Computed values

N2 bound to the Zn atom in the −1% strained MgO(001) surface; PBE-D3; separation between adsorbate and surface site: 3.43 Å; vacuum level shift: 0.026 eV
PH3 bound to the Zn atom in the +1% strained MgO(001) surface; PBE-D3; separation between adsorbate and surface site: 2.71 Å; vacuum level shift: -0.40 eV
H2O adsorbed on LiF(001) under −1% strain; PBE-D3; separation between adsorbate and surface site: 2.18 Å; vacuum level shift: -0.020 eV